Computed values

formula	system	theory	remark	enthalpy minus the summed enthalpies of the isolated reactants, all at 298 K [kJ mol⁻¹]
exit-channel complex of the gas-phase AlF3 + Al(C2H5)3 → Al(C2H5)F2 + Al(C2H5)2F ligand exchange	multiplicity: singlet	ωB97M-V//ωB97X-D3(BJ)	not checked against measurements	-228.4